LiCaRuGa₃ in R3m, no. 160 (+1.5% biaxial (0001) strain at constant perpendicular cell length) was studied in DFT-PBEsol, where its calculated band gap equals 0.00 eV.

thionyl chloride in P2₁/m, no. 11 was studied in DD-RSH-CAM, where its calculated band gap equals 6.65 eV.

lead dioxide in Pnnm, no. 58 (at 1.5 gigapascals) was studied in HISS, where its calculated band gap equals 1.23 eV. Experiment gives PbO2 (β, P42/mnm) at ambient pressure an optical gap of 1.7 eV.

Within sX-LDA, Zn₄SSe₃ in I-42m, no. 121 is found to have a calculated band gap of 2.45 eV.

Within DFT-PBEsol, KAcSn₂Se₄ in I4/mmm, no. 139 (remark: doubtful: the gap is so narrow that the bands may be crossed or inverted) is found to have a calculated band gap of 0.14 eV.

Within DFT-HSE06, LiMnCl6 in C2/m (on the lattice of LiTcCl6) is found to have a calculated band gap of 0.93 eV.

Mn4Pt3Ni in P4/mmm (on the lattice of Mn4Co3Ni) was studied in HISS, where its calculated band gap equals 0.00 eV.

Mo₄Ni₃ in P6/mmm, no. 191 was studied in DFT-HSE06, where its calculated band gap equals 0.00 eV.

Ga2S2Se in Cc (-3% biaxial strain in the (001) plane) was studied in DFT (LDA), where its calculated band gap equals 1.50 eV.

MgSn₅ in R32, no. 155 was studied in DFT-PBEsol, where its calculated band gap equals 0.00 eV.

MgCd₅S₆ in P3m1, no. 156 was studied in DD-r²SCANH, where its calculated band gap equals 3.02 eV.

Ga₄N₃As in Cm, no. 8 was studied in DFT-PBEsol, where its calculated band gap equals 0.00 eV.

Within DFT-r2SCAN, La₂ScZrP₄ in P2/m, no. 10 is found to have a calculated band gap of 0.00 eV.

Within HISS, SnGeO₂ in P4/nmm, no. 129 (+1% [100] uniaxial strain) is found to have a calculated band gap of 1.54 eV.

rutile GeO2 in P42/mnm was studied in HSE12, where its calculated band gap equals 4.32 eV. Measurements on it find an optical gap of 5.35 eV (rutile, direct-allowed transition).

Within WC, Li₂CdSnS₃Se in Cm, no. 8 is found to have a calculated band gap of 1.62 eV.

Within DFT-HSE06, TiIrZnAl in F-43m, no. 216 (-2% [111] uniaxial strain) is found to have a calculated band gap of 0.70 eV.

Within r²SCAN+SOC, ZrIr₂Zn in P4/mmm, no. 123 is found to have a calculated band gap of 0.00 eV.

MAX-phase V₂GaC ((0001) in-plane biaxial strain of -1.5%) was studied in r²SCAN+SOC, where its calculated band gap equals 0.00 eV.

Zr₂Al in I4/mcm, no. 140 was studied in DFT-r2SCAN, where its calculated band gap equals 0.00 eV. As measured, Zr2Al (phase not stated) has a band gap of 0 eV (metallic, no gap).

Y₆BiO₁₂ in R-3, no. 148 ((11-20) in-plane biaxial strain of -4.5%) was studied in vdW-DF3-opt1, where its calculated band gap equals 0.00 eV.

Within DFT-HSE06, RbI₂ in C2/m, no. 12 (keeping the CsI₂ lattice) is found to have a calculated band gap of 2.91 eV.

Within DFT-HSE06, NbMoRhAl in P4mm is found to have a calculated band gap of 0.00 eV.

PdIn in R-3m was studied in HSEsol, where its calculated band gap equals 0.00 eV. When PdIn (B2, Pm-3m) is measured, the band gap is 0 eV (a metal, no gap).